Formula	Symmetry	Case	Method	Remark	Result
MnFe2Ni	R-3m	-	MEAM (force field)	without LO-TO splitting	highest phonon wavenumber at q = 0 (without LO–TO splitting) 259 cm^-1
HfTiN<sub>2</sub>	R3m	neutral Hf antisite on the Ti site (Hf<sub>Ti</sub>), 28-atom host supercell, chemical potentials taken from the elemental phases	DFT-PBEsol	-	formation enthalpy 0.02 eV